DFT results

Task: estimate the PET-OMat-S (machine-learned potential) result for zinc-blende tin carbide.
Answer: volume 16.4 Å³/atom

Q: What does HSE06@PBE give for SrCaHf2O6 in I-42m (-3.6% biaxial strain in the (001) plane)?
A: The theoretical smallest direct gap is 6.019 eV.

Task: estimate the GFN1-xTB (tight binding) result for W3MoSe8 in Imm2.
Answer: theoretical smallest direct gap 1.511 eV

Task: estimate the MACE-MPA-0 (machine-learned potential) result for GeSi₁₃ in R3m.
Answer: elastic constant C44 42.12 GPa, Poisson's ratio (Hill average) 0.261, Vickers hardness (empirical estimate) 7.288 GPa, longitudinal speed of sound in a polycrystal 7.701 km/s, transverse speed of sound in a polycrystal 4.378 km/s and elastic Debye temperature 528.4 K

Task: estimate the DFT (PBEsol) result for a 2D slab of Mo₄S₆TeSe (biaxial strain ε∥ = +1.5%).
Answer: mean distance to the nearest neighbour 2.434 Å, height between the outermost atoms 3.454 Å, shortest distance from S to its first shell of neighbours 2.393 Å and longest distance from S to its first shell of neighbours 2.414 Å

Q: What does SCAN give for cubic LAO in Pm-3m (+3% equibiaxial strain in (110))?
A: The theoretical smallest direct gap is 3.738 eV.
In experiments on unstrained LaAlO3 (perovskite, R-3c), the band gap is 5.6 eV.

Task: estimate the DFT (PBEsol) result for zirconium dioxide in P4₂/nmc.
Answer: static dielectric constant 50.0
In the lab, ZrO2 (P42/nmc) shows a static permittivity of 26 (tetragonal, ceramic, 298 K, at 100 kHz).

Task: estimate the PBE+U result for LiMnNbO₄ in P4₃22.
Answer: formation energy -2.67 eV/atom

Task: estimate the SevenNet-l3i5+D3(BJ) (machine-learned potential) result for SbAlSe₂Te in R3m.
Answer: formation energy -0.41 eV/atom

Task: estimate the DFT (PBE) result for tungsten diphosphide in Pa-3.
Answer: density of states within about 0.4 eV of the Fermi level 1.295 states/eV per atom and energy relative to the C2/m structure 748.2 meV/atom

Task: estimate the PET-OMAD-S (machine-learned potential) result for HfWTi2Si4 in Pm (+2% uniaxial strain along [010]).
Answer: volume 15.0 Å³/atom

Task: estimate the PET-OMAD-S+D3(BJ) (machine-learned potential) result for ZrSiTe in P4/nmm (-1% uniaxial strain along [110]) (remark: without LO-TO splitting).
Answer: highest zone-center phonon 338 cm-1